Computed values

Ca2Pt3Ga4Si in P-4m2 was studied in r2SCAN, where its ΔEf equals -0.79 eV atom⁻¹.
Within r2SCAN+U, CoO6PtTe in P42nm, no. 102 is found to have a Co 3d orbital occupancy per atom of 7.1, an occupied Co 3d band centre relative to the VBM of -2.50 eV, a Pt 5d orbital occupancy per atom of 7.6, an occupied Pt 5d band centre relative to the VBM of -3.89 eV, a Te 5s orbital occupancy per atom of 0.8 and an occupied Te 5s band centre relative to the VBM of -10.79 eV.